C2H4 on the (111) surface of iridium precovered with 9.7 zinc atoms per nm², surface cell area 1.03 nm² by r²SCAN+rVV10//rev-vdW-DF2 (remark: the same calculation in rev-vdW-DF2 missed its lab check on clean surfaces) → ΔE_ads (negative for stable adsorption) -1.22 eV, coverage-induced change in adsorption energy from the clean surface (positive if weaker) 0.38 eV
SiMe3Cl adsorbed on α-cristobalite SiO2(101) with 4.9 F per nm², non-dissociative adsorption, θ = 0.61 nm⁻² by RPA+rSE@PBEsol//r²SCAN+rVV10 (remark: not checked against measurements) → binding energy to the surface (negative if bound) -0.40 eV